Computed values

PBEsol predicts that Y$_3$ZnN (Cmcm) has a mean atomic volume of 20.7 Å³ per atom.
PBEsol+DMFT gives Ag$_{\mathrm{Pd}}$ in L12 FePd$_3$ (1 in 24) a highest long-lived on-site d-electron moment in the paramagnetic (PM) phase of 2.986 Bohr magnetons and a largest equal-time local magnetic moment of any d shell of 3.095 Bohr magnetons.
N12-SX predicts that the (010) surface of Al2AsSb (Amm2) (8.1 Å film) (remark: doubtful: it includes the strain energy of another functional's geometry) has a surface energy of 0.64 J/m^2.
HSE06 gives Ru$_{\mathrm{Y}}$ (17-fold site) in YSi$_3$ (I4/mmm) (1 in 8) (remark: doubtful) a substitution energy E$_{sub}$ of 2.32 eV.